Crystal; Space group; Method; Result
Ba3IrZn; P21/m; r²SCAN+rVV10; computed band gap 0.0 eV
YSc2Au4Si4; Immm; r2SCAN; "field gradient Vzz (Y) 2.22 ×10²¹ V/m²; field gradient's asymmetry (Y) 0.74; field gradient Vzz (Sc) 0.87 ×10²¹ V/m²; field gradient's asymmetry (Sc) 0.71; quadrupole coupling size (Sc) 4.60 MHz; highest NQR line (Sc) 0.934 MHz"
BaCa2Y6O12; P-6; r2SCAN; "elastic constant (C11) 205 GPa; elastic constant (C12) 73.4 GPa; elastic constant (C13) 78.5 GPa; elastic constant (C33) 285 GPa; elastic constant (C44) 56.1 GPa"
Pt4Cu7Au; P-3m1; r2SCAN; "colour CIELAB (L*) 85; colour CIELAB (a*) 1; colour CIELAB (b*) 6; colour CIELAB (C*) 6"